Simulation summary

MgSb₄Te₇ in P-3m1 by r2SCAN + spin-orbit coupling (remark: The undoped crystal's own electrons and holes change the coefficient by 10 μV/K or more up to 10¹⁸ per cm³ at 300 K, up to 10¹⁹ at 600 K and up to 10²⁰ at 900 K, and the second set's often at heavier doping and lower temperature too. Those values, of which some even have their sign reversed, hang on the gap, and on giving electrons and holes the same relaxation time. r2SCAN can close a real gap. HSE06 gives these bands a gap of 0.12 eV) → Seebeck coefficient Sa of the undoped material at 600 K -28 μV K⁻¹, Seebeck coefficient Sa of the undoped material at 900 K -16 μV K⁻¹, intrinsic c-axis thermopower at 600 K 252 μV K⁻¹
SrLaAl in Cmcm by r2SCAN → minimum Al–Al interatomic distance 2.66 angstrom, nearest-neighbour bond length d(La–Al) 3.30 angstrom, nearest-neighbour bond length d(Sr–Al) 3.51 angstrom
Ba₄Pt₂Au in I-42d, 197Au nuclear gamma resonance (NGR) spectrum by r2SCAN → QS(Au) -1.14 mm/s, EFG Vzz (Au) -10.8 ×10²¹ V/m², Au quadrupolar asymmetry parameter ηQ 0.00
Bi3InS6 in R3m, electrons by r2SCAN + spin-orbit coupling (remark: The undoped crystal's own electrons and holes change the coefficient by 10 μV/K or more up to 10¹⁹ per cm³ at 900 K, and the second set's often at heavier doping and lower temperature too. Those values hang on the gap, and on giving electrons and holes the same relaxation time. r2SCAN usually makes a gap too narrow. HSE06 gives these bands a gap of 0.81 eV) → largest ratio of power factor to scattering time at 300 K 2.8 ×10¹⁰ W/(m K² s), largest ratio of power factor to scattering time at 600 K 5.5 ×10¹⁰ W/(m K² s), largest ratio of power factor to scattering time at 900 K 9.0 ×10¹⁰ W/(m K² s)